| Compound | Space group | Theory | Remark | max. atomic moment [μ_B] | J_s [T] | Magnitude of the spin polarisation P at the Fermi energy [%] | Energy of the lowest non-ferromagnetic order relative to the ferromagnetic state [meV per magnetic atom] |
|---|---|---|---|---|---|---|---|
| Sr₇Ag₂₄BeF₄₈ | Cm | r2SCAN | the magnetic order is undecided | 0.48 | 0.07 | 100 | 1 |